{"compound": "2D heterostructure MoSeS/PtS2", "method": "r2SCAN+rVV10", "adhesion energy [meV/Å²]": 16.1, "interlayer separation [Å]": 3.35, "dipole-induced potential step at the interface [eV]": 0.00333}
{"compound": "2D heterostructure MoTeS/WSSe", "method": "r2SCAN+rVV10", "adhesion energy [meV/Å²]": 18.0, "interlayer separation [Å]": 3.44, "dipole-induced potential step at the interface [eV]": 0.124}